First-principles data

| crystal | space group | case | theory | remark | result | expt. |
|---|---|---|---|---|---|---|
| layered hexagonal phase of AlN containing magnesium at 25% and tantalum at 12.5% of the cation sites, constrained to stay flat | - | ε_xx = ε_yy = +1% referred to the wurtzite phase's (0001) plane, one SQS realization, Al30Mg12Ta6N48 | r²SCAN | not checked against measurements | a 3.254 angstrom; cell parameter c 4.430 angstrom | - |
| layered hexagonal (flat-constrained) Al0.83Sc0.17N anion-doped with O on 6.25% of anion sites and charge-compensated by vacancies on 2.08% of cation sites | - | zero external stress, random alloy modelled by one Al39Sc8N45O3 SQS | r2SCAN+rVV10 | not checked against measurements | a 3.359 angstrom; cell parameter c 4.202 angstrom | - |
| Ti-substituted Pca2₁ ZrO2, 18.8% of cation sites | - | zero external stress, random alloy modelled by one Zr26Ti6O64 SQS | r²SCAN | not checked against measurements | a 5.314 angstrom; lattice constant b 5.010 angstrom; cell parameter c 5.062 angstrom | - |
| HfO2:Gd (Pca2₁, 6.25% cation-site substitution, 1.56% of O sites vacant for charge balance) | - | (111) film, -2% biaxial strain, one Hf30Gd2O63 SQS | LDA | not checked against measurements | a 5.150 angstrom; lattice constant b 4.962 angstrom; cell parameter c 5.009 angstrom | - |
| rs-ZnO with 25 cation% Cd | - | zero external stress, random alloy modelled by one Zn36Cd12O48 SQS | GGA-PBEsol | not checked against measurements | a 4.386 angstrom | - |
| ZrO2:Ca (Pca2₁, 3.12% cation-site substitution, 1.56% of O sites vacant for charge balance) | - | zero external stress, random alloy modelled by one Zr31CaO63 SQS | HSE06 | not checked against measurements | a 5.270 angstrom; lattice constant b 5.062 angstrom; cell parameter c 5.102 angstrom | - |
| LiPd2Tl | I4/mmm | - | GGA-PBEsol | - | lattice constant a 4.109 angstrom; cell parameter along the c axis 7.462 angstrom | a = 4.137, c = 7.318 Å (ternary variant of Al3Ti type) |
| wurtzite GaN with Gd on 33.3% of the cation sites | - | (0001) film at +2% biaxial strain, one quasi-random Ga32Gd16N48 cell | r²SCAN | not checked against measurements | a 3.481 angstrom; cell parameter c 5.264 angstrom | - |
| NiAs-type CuSn | P63/mmc | - | GGA-PBEsol | - | lattice constant a 4.116 angstrom; cell parameter along the c axis 4.983 angstrom | a = 4.198, c = 5.096 Å (NiAs type, 298 K) |
| wz-AlN:Mg,Si with 16.7% Mg and 16.7% Si as percentages of all cation sites | - | (0001) film, +1% biaxial strain, one Al32Mg8Si8N48 SQS | LDA | not checked against measurements | a 3.131 angstrom; cell parameter c 4.920 angstrom | - |
| ZrO2:Gd (Pca2₁, 12.5% cation-site substitution, 3.12% of O sites vacant for charge balance) | - | (111) film, 0% biaxial strain, one Zr28Gd4O62 SQS | GGA-PBEsol | not checked against measurements; a more distorted form of the stress-free polar phase is lower | a 5.274 angstrom; lattice constant b 5.104 angstrom; cell parameter c 5.160 angstrom | - |
| GaN, layered hexagonal, buckling suppressed by constraint, Sc dopant on 33.3% of cation sites | - | ε_xx = ε_yy = 0% referred to the wurtzite phase's (0001) plane, one SQS realization, Ga32Sc16N48 | LDA | not checked against measurements | a 3.270 angstrom; cell parameter c 4.761 angstrom | - |
| Ba/Ta co-substituted Pca2₁ ZrO2 (Ba on 3.12% of cation sites, Ta on 6.25% of cation sites) | - | zero external stress, random alloy modelled by one Zr29Ta2BaO64 SQS | HSE06 | not checked against measurements | a 5.288 angstrom; lattice constant b 5.074 angstrom; cell parameter c 5.103 angstrom | - |
| Ti-substituted Pca2₁ HfO2, 12.5% of cation sites | - | (001) film, +2% biaxial strain, one Hf28Ti4O64 SQS | LDA | not checked against measurements | a 5.259 angstrom; lattice constant b 5.036 angstrom; cell parameter c 4.918 angstrom | - |
| perovskite SrZrO3 with 4 Sr replaced by Ca in a supercell of 8 formula units | - | single SQS cell, stress σ = 0, SG Pm, pseudocubic setting with a ≤ b ≤ c | GGA-PBEsol | not checked against measurements | lattice constant a 4.037 angstrom; lattice parameter b 4.042 angstrom; unit-cell edge length c 4.050 angstrom; V/f.u. 66.07 Å3 | - |
| wurtzite AlN with Zn on 12.5% of the cation sites and Hf on 12.5% of the cation sites | - | stress-free, one quasi-random Al36Zn6Hf6N48 cell | r²SCAN | not checked against measurements | a 3.197 angstrom; cell parameter c 5.029 angstrom | - |
| layered hexagonal phase of GaN with silicon on 18.8% of the cation sites and a compensating cation-vacancy concentration of 6.25% of those sites, constrained to stay flat | - | zero external stress, random alloy modelled by one Ga36Si9N48 SQS | r²SCAN | not checked against measurements | a 3.232 angstrom; cell parameter c 4.733 angstrom | - |
| TaZn2 | P63/mmc | - | r²SCAN | - | lattice constant a 5.009 angstrom; cell parameter along the c axis 8.034 angstrom | a = 5.07, c = 8.21 Å (MgZn2 type (C14)) |
| HfO2:Lu (Pca2₁, 6.25% cation-site substitution, 1.56% of O sites vacant for charge balance) | - | zero external stress, random alloy modelled by one Hf30Lu2O63 SQS | HSE06 | not checked against measurements | a 5.253 angstrom; lattice constant b 5.046 angstrom; cell parameter c 5.086 angstrom | - |
| anatase TiO2 with 4 Al for Ti and 2 O vacancies in 16 formula units | - | lowest arrangement found, stress-free, space group P-1, the ideal anatase cell's axes a ≤ b | GGA-PBEsol | not checked against measurements; a lower form of the anatase cell exists | lattice constant a 3.557 angstrom; lattice parameter b 3.834 angstrom; unit-cell edge length c 9.918 angstrom; V/f.u. 33.59 Å3; greatest deviation of any interaxial angle from 90° 6.5 deg | - |
| sphalerite-structure GaN:B (8.33 at.% of cations) | - | zero external stress, random alloy modelled by one Ga44B4N48 SQS | GGA-PBEsol | not checked against measurements | a 4.424 angstrom | - |
| Ni5Al3 | Cmmm | with the a axis shorter than b | r²SCAN | - | lattice constant a 6.5772 angstrom; lattice parameter b 7.4016 angstrom; cell parameter along the c axis 3.7279 angstrom | - |
| zinc blende ZnO with Cd on 8.33% of the cation sites | - | stress-free, one quasi-random Zn44Cd4O48 cell | r²SCAN | not checked against measurements | a 4.593 angstrom | - |
| TiO2 in the rutile structure with Zr occupying 1 of the Ti sites in 8 formula units | - | (001) film biaxially strained by -2%, space group C2/m, indexed on the ideal rutile cell with a ≤ b | r2SCAN+rVV10 | not checked against measurements | lattice constant a 4.533 angstrom; lattice parameter b 4.533 angstrom; unit-cell edge length c 3.032 angstrom; V/f.u. 31.15 Å3; greatest deviation of any interaxial angle from 90° 0.7 deg | - |
| planar-constrained layered hexagonal phase of GaN with scandium occupying entire c-axis columns at a cation fraction of 41.7% | - | Ga28Sc20N48 periodic cell, no epitaxial constraint, relaxed lattice | GGA-PBEsol | - | a 3.485 angstrom; cell parameter c 4.510 angstrom | - |
| the 180° domain wall on (10-10) in wurtzite Al0.833Y0.083B0.083N | - | the zigzag inversion boundary IDB*, one random arrangement of 216 sites | r2SCAN+rVV10 | - | a_single-domain 3.144 angstrom; single-domain lattice parameter c 4.952 angstrom | - |
| oxygen-deficient Al-doped rutile TiO2 (2 Ti-site Al and 1 O vacancy in 16 f.u.) | - | lowest arrangement found, (110) film at -1% biaxial strain, space group Fmm2, the ideal rutile cell's axes a ≤ b | LDA | not checked against measurements; the rutile cell can't hold a distortion that may lower it; for one orientation of the dopants | lattice constant a 4.528 angstrom; lattice parameter b 4.528 angstrom; unit-cell edge length c 2.883 angstrom; V/f.u. 29.54 Å3; greatest deviation of any interaxial angle from 90° 2.0 deg | - |
| wz-AlN:Zn,Si with 25% Zn and 25% Si as percentages of all cation sites | - | zero external stress, random alloy modelled by one Al24Zn12Si12N48 SQS | r²SCAN | not checked against measurements | a 3.100 angstrom; cell parameter c 5.012 angstrom | - |
| L1₂-ordered Pt3Ag | - | - | GGA-PBEsol | - | lattice constant a 3.9399 angstrom | a = 3.88 Å (γ, L1_2 (AuCu3 type), composition approximate) |
| rutile TiO2 with 2 Pb_Ti and 2 V_O per 8-f.u. cell | - | lowest-energy configuration in the search, zero-stress geometry, symmetry Cm, a ≤ b along the parent rutile axes | r2SCAN+rVV10 | not checked against measurements; the rutile cell is probably only metastable; the rutile cell is partly reconstructed | lattice constant a 4.634 angstrom; lattice parameter b 4.634 angstrom; unit-cell edge length c 3.040 angstrom; V/f.u. 32.59 Å3; greatest deviation of any interaxial angle from 90° 3.0 deg | - |
| TiRuSi | Pnma | c > a > b | r²SCAN | - | lattice constant a 6.123 angstrom; lattice parameter b 3.974 angstrom; cell parameter along the c axis 7.111 angstrom | - |
| Hf0.5Zr0.5O2:Mg (Pca2₁, 3.12% cation-site substitution, 1.56% of O sites vacant for charge balance) | - | (001) film, -3% biaxial strain, one Zr16Hf15MgO63 SQS | LDA | not checked against measurements | a 5.032 angstrom; lattice constant b 4.846 angstrom; cell parameter c 5.137 angstrom | - |